Relaxed structures from a DFT study of As on Se's site at the Se core of the 30° Shockley partial in ZnSe (F-43m)

They can include metastable forms and reference structures, such as a clean host or a free molecule. Learned potentials proposed many of the starting structures, and made any amorphous part.

The defect in the dipole's cell (AsSe287Zn288, charge +1), relaxed in r2SCAN:
576
Lattice="21.4935 -19.6491 0.9503 20.2659 19.6491 -1.1305 0 0 16.0278" pbc="T T T"
Zn 27.239 10.259 -0.519
Se 27.243 12.691 -0.481
Se 15.679 6.097 -0.389
Se 22.663 6.137 -0.35
Zn 24.956 6.978 -0.411
Se 17.982 9.377 -0.38
Se 24.938 9.417 -0.429
Zn 13.329 10.175 -0.444
Zn 20.296 10.204 -0.375
Se 13.357 12.651 -0.438
Se 20.31 12.658 -0.354
Zn 15.687 13.456 -0.365
Zn 22.624 13.493 -0.383
Zn 22.727 3.692 -0.268
Zn 17.993 6.919 -0.348
Se 22.658 15.942 -0.315
Zn 18.076 16.757 -0.27
Se 25.251 -0.42 -0.063
Zn 13.824 0.361 -0.056
Zn 20.652 0.414 -0.062
Zn 27.495 0.467 -0.089
Se 18.382 -0.423 -0.026
Se 23.124 -3.679 0.103
Zn 18.488 -2.872 0.112
Zn 25.431 -2.877 0.126
Se 27.864 -6.939 0.248
Se 16.208 -3.718 0.199
Se 30.207 -3.625 0.233
Zn 16.237 -6.159 0.255
Zn 30.188 -6.129 0.323
Zn 11.63 -3.004 0.277
Se 13.95 -7.025 0.385
Zn 9.297 -6.156 0.541
Se 9.307 -3.729 0.598
Zn 32.559 -2.917 0.574
Se 37.234 -3.726 0.659
Zn 4.709 -2.864 0.762
Se 39.694 -0.43 0.803
Zn 9.384 0.318 0.773
Se 4.766 -0.415 0.89
Se 32.772 -0.42 0.857
Zn 37.416 0.412 0.856
Zn 2.509 0.435 0.958
Se 37.58 2.86 1.061
Se 9.837 2.742 1.248
Zn 5.097 3.688 1.188
Zn 33.082 3.79 1.205
Se 33.066 6.205 1.277
Zn 30.746 0.668 1.407
Zn 7.508 6.906 1.376
Se 30.753 3.033 1.454
Se 12.165 6.032 1.513
Zn 28.411 7.033 1.46
Se 28.409 9.457 1.472
Zn 26.09 13.514 1.536
Zn 12.198 3.532 1.55
Se 26.131 6.164 1.589
Zn 14.48 6.879 1.604
Se 14.491 9.355 1.566
Se 21.466 9.396 1.625
Zn 16.811 10.179 1.621
Zn 23.772 10.231 1.582
Se 16.839 12.644 1.639
Se 23.779 12.674 1.608
Se 16.949 2.846 1.713
Se 23.9 2.863 1.746
Zn 19.249 3.668 1.741
Zn 26.162 3.73 1.663
Se 19.182 6.121 1.661
Zn 21.486 6.948 1.652
Zn 19.161 13.472 1.655
Se 19.211 15.93 1.725
Zn 21.535 16.774 1.703
Se 28.711 -0.406 1.941
Zn 17.16 0.402 1.932
Zn 24.08 0.421 1.928
Se 14.887 -0.436 2
Se 21.806 -0.417 1.959
Se 24.237 -16.764 2.1
Zn 19.636 -15.945 2.132
Se 19.647 -3.685 2.129
Zn 21.944 -2.868 2.101
Se 19.698 -13.494 2.211
Se 26.651 -13.498 2.21
Zn 22.02 -12.668 2.185
Se 22.039 -10.212 2.214
Zn 24.359 -9.401 2.222
Se 24.354 -6.938 2.195
Zn 19.7 -6.134 2.198
Zn 26.673 -6.142 2.235
Se 26.641 -3.668 2.151
Zn 15.002 -2.883 2.17
Zn 28.964 -2.893 2.193
Zn 15.127 -12.66 2.305
Se 29.016 -10.257 2.303
Zn 17.421 -9.399 2.265
Se 17.397 -6.957 2.262
Se 31.355 -6.957 2.344
Se 12.73 -3.735 2.326
Se 15.114 -10.232 2.358
Zn 31.337 -9.446 2.392
Zn 12.761 -6.161 2.361
Zn 10.46 -9.388 2.486
Se 10.448 -6.961 2.535
Zn 33.692 -6.186 2.511
Se 33.738 -3.704 2.579
Zn 8.155 -2.814 2.607
Se 5.852 -3.703 2.733
Zn 36.093 -2.908 2.667
Se 8.302 -0.44 2.784
Se 36.24 -0.44 2.847
Zn 6.069 0.37 2.842
Zn 40.851 0.417 2.822
Zn 33.997 0.459 2.882
Se 1.37 -0.416 2.954
Zn 36.478 3.712 3.08
Se 6.273 2.84 3.166
Se 34.152 2.886 3.187
Zn 8.677 3.481 3.295
Zn 31.91 7.028 3.295
Se 8.677 6.015 3.362
Zn 29.554 3.831 3.473
Se 29.59 6.239 3.451
Zn 10.988 6.871 3.495
Se 11.005 9.361 3.455
Zn 27.24 10.264 3.488
Se 27.241 12.694 3.526
Se 13.438 2.8 3.612
Se 15.688 6.105 3.618
Zn 24.955 6.979 3.596
Se 17.989 9.383 3.626
Se 24.939 9.419 3.578
Zn 13.328 10.173 3.56
Zn 20.303 10.21 3.63
Se 13.357 12.65 3.568
Zn 15.688 13.457 3.642
Zn 22.635 13.501 3.62
Se 27.334 2.894 3.673
Zn 15.734 3.643 3.694
Zn 22.721 3.69 3.74
Se 22.663 6.136 3.657
Zn 18 6.925 3.657
Se 20.319 12.664 3.652
Se 22.68 15.951 3.689
Zn 18.08 16.756 3.739
Se 11.469 -0.521 3.822
Se 20.435 2.857 3.761
Zn 20.609 0.411 3.936
Zn 27.496 0.47 3.922
Se 18.325 -0.415 3.96
Se 25.252 -0.418 3.952
Zn 13.667 0.337 4.011
Se 20.765 -16.778 4.126
Zn 23.095 -15.943 4.106
Se 23.125 -3.678 4.119
Zn 18.454 -2.862 4.115
Zn 25.432 -2.876 4.136
Se 23.167 -13.486 4.183
Zn 18.565 -12.666 4.225
Zn 25.495 -12.673 4.205
Se 25.526 -10.208 4.227
Zn 20.883 -9.398 4.221
Se 20.865 -6.944 4.205
Se 27.865 -6.935 4.249
Zn 23.176 -6.136 4.194
Se 16.162 -3.683 4.192
Se 30.208 -3.626 4.238
Se 16.248 -13.497 4.298
Se 18.569 -10.218 4.265
Zn 27.855 -9.414 4.286
Zn 16.218 -6.127 4.259
Zn 30.19 -6.129 4.327
Zn 13.945 -9.394 4.358
Se 13.919 -6.962 4.367
Zn 11.573 -2.846 4.356
Se 11.626 -10.196 4.474
Zn 9.286 -6.121 4.555
Se 9.273 -3.703 4.609
Zn 32.56 -2.917 4.58
Se 37.236 -3.725 4.667
Zn 4.735 -2.85 4.753
Se 39.696 -0.432 4.818
Se 4.843 -0.398 4.855
Se 32.772 -0.419 4.862
Zn 2.566 0.429 4.946
Zn 37.418 0.409 4.866
Se 37.584 2.856 5.068
Zn 5.109 3.692 5.15
Zn 33.084 3.799 5.211
Se 33.066 6.215 5.281
Zn 7.51 6.917 5.322
Zn 30.749 0.674 5.411
Se 9.901 2.781 5.376
Se 30.756 3.039 5.459
Se 12.185 6.095 5.525
Zn 28.41 7.035 5.468
Se 28.407 9.46 5.48
Zn 26.094 13.521 5.54
Zn 12.213 3.62 5.561
Se 26.129 6.164 5.597
Zn 14.504 6.908 5.609
Se 14.502 9.377 5.574
Se 21.47 9.401 5.632
Zn 16.823 10.191 5.627
Zn 23.776 10.237 5.588
Se 16.848 12.654 5.645
Se 23.784 12.682 5.616
Zn 10.271 0.307 5.698
Se 16.948 2.854 5.726
Zn 26.157 3.729 5.67
Se 19.184 6.126 5.669
Zn 21.488 6.951 5.659
Zn 19.17 13.48 5.661
Se 19.226 15.937 5.732
Zn 21.553 16.782 5.706
Se 23.894 2.861 5.754
Zn 19.246 3.673 5.75
Se 28.717 -0.404 5.947
Zn 24.055 0.418 5.933
Se 14.881 -0.418 6.032
Se 21.774 -0.415 5.961
Zn 17.151 0.407 5.952
Se 24.252 -16.765 6.096
Zn 19.64 -15.948 6.14
Se 19.623 -3.676 6.132
Zn 21.926 -2.865 6.105
Se 19.703 -13.498 6.217
Se 26.655 -13.493 6.2
Zn 22.023 -12.67 6.191
Se 22.045 -10.214 6.22
Zn 24.363 -9.402 6.227
Se 24.36 -6.94 6.201
Zn 19.688 -6.126 6.203
Zn 26.677 -6.141 6.239
Se 26.646 -3.668 6.157
Zn 14.987 -2.859 6.194
Zn 28.968 -2.892 6.199
Zn 15.122 -12.633 6.308
Se 29.017 -10.249 6.291
Zn 17.413 -9.383 6.27
Se 31.357 -6.955 6.349
Se 17.38 -6.938 6.265
Se 12.715 -3.719 6.345
Se 15.1 -10.198 6.357
Zn 31.341 -9.445 6.392
Zn 12.754 -6.144 6.378
Zn 10.457 -9.383 6.491
Se 10.444 -6.956 6.537
Zn 33.693 -6.184 6.517
Se 33.739 -3.703 6.585
Zn 8.165 -2.85 6.647
Se 5.851 -3.689 6.745
Zn 36.093 -2.908 6.674
Zn 40.878 0.415 6.824
Se 8.222 -0.414 6.864
Se 36.237 -0.44 6.853
Zn 5.979 0.467 6.858
Zn 33.995 0.461 6.887
Se 1.409 -0.408 6.951
Zn 36.478 3.712 7.08
Se 6.269 2.903 7.164
Se 34.152 2.887 7.191
Zn 8.654 3.665 7.282
Zn 31.911 7.031 7.301
Se 8.66 6.133 7.356
Zn 29.555 3.832 7.478
Se 29.591 6.24 7.457
Zn 10.999 6.902 7.509
Se 11.01 9.386 7.466
Zn 27.238 10.265 7.496
Se 27.237 12.698 7.535
Se 13.441 2.839 7.623
Se 15.69 6.118 7.63
Zn 24.952 6.979 7.604
Se 17.991 9.388 7.634
Se 24.938 9.42 7.586
Zn 13.335 10.184 7.57
Zn 20.305 10.214 7.638
Se 13.361 12.659 7.576
Zn 15.693 13.462 7.649
Zn 22.638 13.506 7.628
Se 27.335 2.894 7.678
Zn 15.748 3.66 7.709
Zn 22.716 3.688 7.749
Se 22.66 6.134 7.666
Zn 18.004 6.931 7.667
Se 20.323 12.668 7.66
Se 22.687 15.957 7.7
Zn 18.083 16.758 7.742
Se 20.428 2.854 7.771
Se 11.468 -0.451 7.932
Se 25.252 -0.42 7.946
Zn 27.495 0.47 7.922
Se 18.292 -0.411 7.992
Zn 13.708 0.412 8.031
Zn 20.584 0.407 7.95
Se 20.774 -16.78 8.131
Zn 23.105 -15.946 8.104
Se 23.125 -3.68 8.114
Zn 18.439 -2.858 8.127
Zn 25.432 -2.877 8.138
Se 23.174 -13.488 8.187
Zn 18.566 -12.667 8.227
Zn 25.503 -12.676 8.203
Se 25.529 -10.211 8.232
Zn 20.885 -9.4 8.223
Se 20.867 -6.947 8.201
Zn 23.178 -6.138 8.196
Se 16.14 -3.67 8.216
Se 30.21 -3.624 8.245
Se 16.249 -13.496 8.29
Se 18.572 -10.219 8.259
Zn 27.857 -9.413 8.281
Se 27.867 -6.934 8.253
Zn 16.208 -6.115 8.27
Zn 30.191 -6.128 8.332
Zn 11.547 -2.85 8.341
Zn 13.939 -9.37 8.37
Se 13.903 -6.932 8.391
Se 11.627 -10.192 8.478
Zn 9.288 -6.146 8.561
Se 9.274 -3.717 8.634
Zn 32.561 -2.915 8.587
Se 37.24 -3.722 8.673
Zn 4.741 -2.842 8.766
Se 39.7 -0.429 8.813
Se 4.864 -0.386 8.89
Se 32.772 -0.418 8.868
Zn 9.414 0.407 8.922
Zn 37.42 0.412 8.866
Zn 2.574 0.43 8.967
Se 37.585 2.859 9.071
Zn 5.095 3.702 9.165
Zn 33.083 3.793 9.215
Se 9.79 2.838 9.317
Se 33.066 6.208 9.284
Zn 7.49 6.96 9.342
Zn 30.745 0.67 9.416
Se 30.754 3.035 9.465
Se 12.161 6.063 9.535
Zn 28.411 7.034 9.473
Se 28.409 9.459 9.486
Zn 12.167 3.57 9.567
Se 26.13 6.163 9.602
Zn 14.483 6.89 9.62
Se 14.495 9.364 9.583
Se 21.466 9.398 9.64
Zn 16.816 10.183 9.634
Zn 23.773 10.236 9.596
Se 23.783 12.683 9.624
Zn 26.093 13.523 9.553
Se 16.935 2.843 9.739
Zn 26.16 3.729 9.676
Se 19.178 6.117 9.678
Zn 21.482 6.947 9.667
Se 16.844 12.648 9.653
Zn 19.166 13.476 9.668
Se 19.218 15.934 9.738
Zn 21.543 16.778 9.712
Se 23.898 2.86 9.758
Zn 19.239 3.663 9.763
Se 21.796 -0.421 9.947
Zn 24.072 0.418 9.931
Se 28.712 -0.406 9.951
Zn 17.074 0.393 9.983
Se 24.247 -16.763 10.105
Zn 19.642 -15.947 10.142
Se 19.637 -3.687 10.122
Zn 21.935 -2.872 10.105
Se 14.768 -0.4 10.121
Se 19.704 -13.496 10.221
Se 26.65 -13.485 10.213
Zn 22.025 -12.671 10.194
Se 22.045 -10.214 10.224
Zn 24.365 -9.403 10.232
Se 24.359 -6.94 10.206
Zn 19.697 -6.136 10.202
Zn 26.677 -6.144 10.245
Se 26.644 -3.67 10.161
Zn 28.966 -2.893 10.205
Zn 14.953 -2.845 10.214
Zn 15.125 -12.652 10.305
Se 15.111 -10.222 10.34
Se 29.012 -10.218 10.303
Zn 17.421 -9.396 10.267
Se 17.392 -6.955 10.252
Zn 31.341 -9.432 10.403
Se 31.358 -6.945 10.358
Zn 12.731 -6.081 10.399
Se 12.651 -3.634 10.409
Zn 10.463 -9.389 10.499
Se 10.444 -6.961 10.548
Zn 33.695 -6.179 10.525
Se 33.74 -3.698 10.592
Zn 8.19 -2.884 10.686
Zn 36.095 -2.905 10.679
Se 5.86 -3.681 10.76
Zn 40.861 0.419 10.826
Se 1.387 -0.412 10.947
Se 8.312 -0.429 10.899
Se 36.24 -0.437 10.856
Zn 6.026 0.433 10.914
Zn 33.996 0.46 10.892
Zn 36.479 3.711 11.087
Se 6.242 2.884 11.177
Se 34.152 2.886 11.197
Zn 8.593 3.687 11.281
Zn 31.91 7.016 11.306
Se 8.644 6.15 11.359
Zn 29.554 3.825 11.485
Se 29.588 6.233 11.463
Zn 10.991 6.9 11.516
Se 11.006 9.384 11.473
Zn 27.232 10.248 11.502
Se 27.224 12.678 11.544
Se 13.392 2.781 11.627
Se 15.673 6.091 11.637
Zn 24.951 6.973 11.609
Se 17.983 9.376 11.641
Se 24.931 9.412 11.592
Zn 13.332 10.182 11.577
Zn 20.297 10.205 11.644
Se 13.359 12.657 11.583
Zn 22.63 13.498 11.637
Se 27.334 2.89 11.684
Zn 15.707 3.625 11.713
Se 22.66 6.133 11.671
Zn 17.988 6.916 11.672
Se 20.315 12.66 11.667
Zn 15.69 13.46 11.656
Se 22.671 15.949 11.706
Zn 18.078 16.758 11.748
Se 20.438 2.853 11.775
Zn 22.723 3.688 11.753
Se 18.351 -0.428 11.946
Zn 20.627 0.407 11.932
Zn 27.495 0.467 11.93
Se 25.252 -0.422 11.954
Se 20.769 -16.777 12.138
Zn 23.099 -15.942 12.114
Se 23.126 -3.682 12.121
Zn 18.461 -2.875 12.118
Zn 25.433 -2.88 12.145
Se 23.17 -13.486 12.195
Zn 18.566 -12.669 12.233
Zn 25.498 -12.671 12.217
Se 25.527 -10.207 12.242
Zn 20.885 -9.402 12.23
Se 20.867 -6.948 12.208
Zn 23.178 -6.14 12.203
Se 16.175 -3.709 12.178
Zn 13.6 0.356 12.224
Se 16.248 -13.498 12.297
Se 18.57 -10.222 12.266
Zn 13.949 -9.422 12.349
Zn 27.853 -9.406 12.302
Se 13.929 -6.994 12.342
Se 27.865 -6.929 12.265
Zn 16.226 -6.149 12.26
Zn 30.19 -6.125 12.343
Se 30.208 -3.622 12.253
Se 11.627 -10.21 12.483
Zn 11.577 -2.925 12.549
Zn 9.276 -6.188 12.576
Zn 32.561 -2.915 12.594
Se 9.272 -3.769 12.664
Se 37.236 -3.724 12.68
Zn 4.722 -2.853 12.78
Se 39.694 -0.429 12.819
Se 4.815 -0.397 12.885
Se 32.773 -0.419 12.876
Zn 37.416 0.412 12.874
Zn 2.535 0.433 12.961
Zn 9.388 0.443 12.952
As 11.532 -0.584 13.136
Se 37.582 2.859 13.079
Zn 5.084 3.698 13.187
Zn 33.083 3.791 13.223
Se 9.752 2.875 13.299
Se 33.065 6.205 13.294
Zn 30.746 0.669 13.424
Zn 7.49 6.945 13.369
Se 30.754 3.033 13.472
Se 12.155 6.058 13.54
Zn 28.407 7.021 13.481
Se 28.4 9.443 13.493
Zn 12.144 3.567 13.561
Se 26.127 6.157 13.609
Zn 14.478 6.885 13.625
Se 14.491 9.359 13.588
Se 21.463 9.396 13.647
Zn 16.812 10.179 13.641
Zn 23.77 10.229 13.604
Se 23.773 12.673 13.632
Zn 26.083 13.506 13.563
Se 16.956 2.843 13.733
Zn 26.16 3.724 13.683
Se 19.181 6.124 13.683
Zn 21.485 6.948 13.673
Se 16.84 12.644 13.659
Zn 19.161 13.473 13.675
Se 19.211 15.931 13.744
Zn 21.534 16.778 13.721
Se 23.898 2.858 13.765
Zn 19.251 3.674 13.762
Zn 24.072 0.416 13.94
Se 21.794 -0.418 13.96
Se 28.712 -0.406 13.96
Zn 17.276 0.411 13.967
Se 24.234 -16.764 14.116
Se 19.64 -3.687 14.131
Zn 21.938 -2.869 14.112
Se 15.051 -0.482 14.05
Zn 19.639 -15.946 14.151
Se 19.701 -13.495 14.23
Se 26.646 -13.489 14.223
Zn 22.023 -12.67 14.205
Se 22.042 -10.214 14.234
Zn 24.363 -9.404 14.245
Se 24.357 -6.941 14.216
Zn 19.696 -6.137 14.21
Se 26.642 -3.67 14.171
Zn 15.055 -2.925 14.215
Zn 28.965 -2.894 14.214
Zn 15.124 -12.653 14.314
Se 29.011 -10.229 14.318
Zn 17.417 -9.401 14.276
Se 17.391 -6.958 14.264
Zn 26.676 -6.144 14.259
Se 15.105 -10.223 14.353
Zn 31.339 -9.439 14.414
Se 31.356 -6.95 14.366
Zn 12.793 -6.308 14.399
Se 12.831 -3.907 14.385
Zn 10.455 -9.423 14.509
Zn 33.693 -6.183 14.532
Se 10.45 -7.002 14.554
Se 33.738 -3.701 14.6
Zn 8.143 -2.886 14.671
Zn 36.092 -2.907 14.687
Se 5.83 -3.705 14.767
Se 8.12 -0.436 14.826
Zn 40.854 0.418 14.834
Se 36.239 -0.439 14.866
Zn 5.89 0.444 14.942
Zn 33.995 0.459 14.902
Se 1.376 -0.412 14.957
Zn 36.477 3.711 15.096
Se 6.23 2.882 15.195
Se 34.151 2.885 15.206
Zn 8.606 3.648 15.32
Zn 31.909 7.013 15.318
Se 8.647 6.117 15.384
Zn 29.554 3.824 15.494
Se 29.587 6.231 15.472
Zn 10.99 6.884 15.529
Se 11.004 9.371 15.481
Se 11.602 -0.608 15.633
Se 13.431 2.784 15.607
Se 27.334 2.89 15.693
Zn 15.737 3.636 15.71
Se 20.442 2.857 15.781
Se 20.764 -16.778 16.148
Zn 23.095 -15.942 16.13
Se 23.169 -13.486 16.205
Zn 18.563 -12.668 16.243
Zn 25.5 -12.679 16.233
Zn 20.881 -9.4 16.238
Se 20.864 -6.946 16.219
Zn 23.175 -6.137 16.211
Se 16.245 -13.497 16.309
Se 18.567 -10.22 16.277
Se 25.527 -10.213 16.253
Zn 27.856 -9.42 16.32
Zn 13.957 -9.447 16.389
Se 11.627 -10.214 16.499
